With harmonic transition-state theory on rev-vdW-DF2, we obtain for the surface reaction CH2NH2_ads → CH2NH_ads + H_ads on single-crystal Cu(111) (remark: this method missed its lab check on barriers) a decadic logarithm of the forward rate coefficient in s⁻¹ at 200 °C of 4.7, a decadic logarithm of the forward rate coefficient in s⁻¹ at 300 °C of 6.5, a decadic logarithm of the forward rate coefficient in s⁻¹ at 400 °C of 7.8 and a log10 of the backward rate constant in site⁻¹ s⁻¹ at 300 °C and unit coverages of 5.7.
Calculations on CH3-precovered Mo(110) (7.1 CH3 per nm²) with adsorbed MoO2Br2 (surface cell area 1.12 nm²) with rev-vdW-DF2 yield an adsorbate net charge from Bader charge analysis of -2.14 e, a Δφ on adsorption of 1.04 eV and a highest-frequency harmonic mode of the adsorbate of 467 cm^-1.
With ωB97M-V/SMD//B3LYP-D4, we obtain for the aqueous oxidation of the Si-Si bond of Si(SiH3)2(OH)-SiH3 (a cluster model of silicon) by H2O2 with H3O⁺ (microsolvated by 3 additional waters, 1 M etchant with its components preassociated, oxidation in a single step) (remark: this method missed its lab check; the change with temperature is unreliable) a Gibbs free energy barrier at 80 °C (largest rise from the reactants or any preceding minimum) of 128.3 kJ mol⁻¹ and a decadic logarithm of the Eyring–Polanyi rate per bond in s⁻¹ at 80 °C with the pre-formed etchant complex at 1 mol dm⁻³ of -6.1.
Calculations on the etch step (*Ge)2Ge(OH)2 + H2O(g) + H2O(g) → (*Ge)Ge(OH)3 + *GeH + H2O(g) (H2O breaking the Ge-Ge back bond, with a second H2O as the proton's relay; once the site has reacted with 1 H2O) on Si0.5Ge0.5(100)(2×1) with one H per dimer atom (1.22 nm² surface cell) with r2SCAN+rVV10 (remark: not checked against measurements; one random arrangement of the alloy) yield a coadsorption energy of the two molecules before reaction (negative = bound) of -1.07 eV, an energy of reaction between the separated reactants and the separated products of 0.28 eV, an energy of reaction at the most favorable site found, from isolated reactants to desorbed products of 0.15 eV, a reaction energy to the adsorbed products, referenced to the separated reactants, excluding desorption of -0.25 eV and an energy of the desorbed gaseous product relative to its adsorbed state of 0.54 eV.